| Compound | Space group | System | Theory | Lattice thermal cond. κ$_{latt}$ ∥ c (T = 300 K, HSE06, Boltzmann eq.) [W m-1 K-1] |
|---|---|---|---|---|
| Te$_{2}$O$_{5}$ | No. 4 | temperature: 300 | hybrid DFT (HSE06) | 2.97 |